Calculated properties

crystal, case, functional, remark, result
zinc blende carborundum, "B in an interstitial position, q = +1, no scattering by free electrons or holes", HSE06 (partly with r2SCAN force constants) + T-matrix and Boltzmann transport, "the same calculation in r2SCAN missed its lab check on dopants that give free carriers; the defect's scattering is probably a little low; may not be converged in the phonon mesh; from a small supercell, whose images affect the defect strongly", defect density required to reduce the lattice thermal conductivity by 10% at 300 K 8.9e+18 cm^-3; defect density required to reduce the lattice thermal conductivity by 50% at 300 K 1.8e+20 cm^-3
a-In–Ga–Zn–O with cation ratio In:Ga:Zn = 2:2:1, "O atom (bonded to 2 In and 1 Ga at 1.84 to 2.13 Å), quenched, defect-free, sample ID 7", HSE06 on r2SCAN geometries, such values missed their lab check; a learned potential made the glass, ¹⁷O quadrupole coupling constant (C_Q) 6.26 MHz
amorphous In-Ga-Zn oxide (In:Ga:Zn = 3:1:1), "In atom (with a share of the trapped electrons; neighbours O at 2.08, 2.11 and 2.14 Å; nearest metal In at 2.76 Å; 1.56 Å from the defect) at an O vacancy holding one H (charge -1; as H on metal; the missing O was bonded to 2 In and 1 Zn; nearest metals In at 1.6 Å, In at 2.1 Å, In at 2.2 Å, Zn at 2.6 Å and Zn at 3.1 Å)", r²SCAN, "not checked against measurements; a learned potential made the glass; it may ionize in a larger cell; metals trap two of the electrons, and in HSE06 such forms are almost never as stable as charge +1; without the cell's charged background, about 0.2 eV higher per unit of positive charge; with the core hole its sign may differ", "initial-state In 1s binding energy relative to the average for indium in the defect-free film 0.09 eV; In 1s binding energy shift in the initial-state approximation, relative to the same atom without the defect 0.13 eV"
"missing O atom with H added, near the boundary of amorphous Al2O3 on amorphous InGaZnO4", at a depth of 0.2 Å in amorphous InGaZnO4 from interface 1, TASK, one site in one model; the glass itself may hold the carrier; the passivant doesn't stay bonded at the defect; its depth differs with its charge; the same calculation in HSE06 missed its lab check, defect level (+3/+1) above EV of a-InGaZnO4 1.53 eV